Calculated properties

formula  space group  theory  remark  result
trigonal MgZn5S6  P31m  PET-OMat-S (machine-learned potential)  -  enthalpy of mixing ΔH_mix from the P63mc end members ZnS and MgS 5.472 meV per atom
rhombohedral TaSiC2  R3m  PET-OMat-S (machine-learned potential)  without LO-TO splitting  highest Γ-point phonon frequency 722 cm^-1